Computed values

According to r2SCAN, In at the Si position in Rh3Zr2Si [R-3m, #166] (1 in 4) has a density of states within about 0.4 eV of the Fermi level of 0.619 states/eV per atom.
At the optPBE-vdW level, CoTaGe [P-43m, #215] (remark: doubtful: the average over energy may be far from the value at the Fermi level itself, and can even change the other way) shows a density of states within about 0.4 eV of the Fermi level of 0.598 states/eV per atom.